Computed values

crystal & space group & system & method & remark & result & experiment \\
\hline
CsF$_{6}$FrPb$_{2}$ & Fm$\bar{3}$m & (111) in-plane biaxial strain of -0.8% & DFT-HSE06 & - & frequency of the lowest Γ-point optical mode (negative values denote imaginary frequencies) -59.27 cm⁻¹ & - \\
Mg2Cd2Te3S & Pm & - & DFT-r2SCAN & - & hole effective mass (harmonic mean over directions) 0.343 m_0; maximum phonon frequency at Γ (simulation cell) 314.2 cm⁻¹; enthalpy of mixing ΔH$_{mix}$ from the Pm end members MgCdTe$_{2}$ and MgCdS$_{2}$ 3.875 meV/atom & - \\
2H-SnS2 & P-3m1 & +1.6% uniaxial strain along [11-20] & r2SCAN+D3(BJ) & - & calculated bandgap energy 1.59 eV & SnS2 (P-3m1): band gap 2.21 eV (single crystal, grown by chemical vapor transport) \\
AsO$_{8}$VY$_{2}$ & I$\bar{4}$m2 & - & HLE16 & doubtful & hole effective mass (harmonic mean over directions) 4.951 m_0 & - \\
SrLu2S2H4 & I4/mmm & - & DFT-HSE06 & - & calculated E$_{g}$ (direct) 2.759 eV & - \\
AgSrZn & Imm2 & - & SCAN & - & DOS within ~0.2 eV of E$_{F}$ 0.583 states/eV per atom & - \\
Ti2Ru3P2 & R3m & - & PET-MAD-S 1.6 (machine-learned potential) & without LO-TO splitting & top zone-centre optical mode 333 cm⁻¹ & - \\
Ga4NP2Bi & Pmm2 & - & DFT-HSE06 & - & frequency of the lowest Γ-point optical mode (negative values denote imaginary frequencies) 45.10 cm⁻¹ & - \\
BaTaNO2 & P4mm & - & DFT-r2SCAN & - & ΔH$_{f}$ -2.65 eV per atom & - \\
FeIn$_{2}$Mn & Fm$\bar{3}$m & - & DFT-r2SCAN & without LO-TO splitting & top zone-centre optical mode 188 cm⁻¹ & - \\
Ba$_{2}$O$_{6}$TlV & I4/m & - & DFT-HSE06 & doubtful & K$_{0}$ 149 GPa & - \\
BaO$_{6}$Sb$_{2}$ & P4/mmm & +2% biaxial strain in (001), no Poisson relaxation & vdW-DF-C09 & - & DOS within ~0.2 eV of E$_{F}$ 0.354 states/eV per atom; strain energy 10.31 meV/atom; ⟨σ$_{∥}$⟩ (tension positive) 5.118 GPa & - \\
GeSi$_{2}$Ti$_{6}$ & P$\bar{6}$2m & - & TM & - & ΔH$_{f}$ -0.76 eV per atom & - \\
Ca$_{2}$O$_{8}$Pb$_{3}$ & C2/m & under an applied pressure of 10 GPa & DFT-HSE06 & - & calculated E$_{g}$ (direct) 2.970 eV & - \\
CoO$_{6}$P$_{2}$ & P$\bar{3}$1m & - & DFT-PBEsol & not the ground state & magnetization M 0.33 Bohr magnetons per atom & - \\
Cu2CdSnS2Se2 & Fmm2 & - & HSE12+SOC & - & calculated E$_{g}$ (direct) 1.148 eV & - \\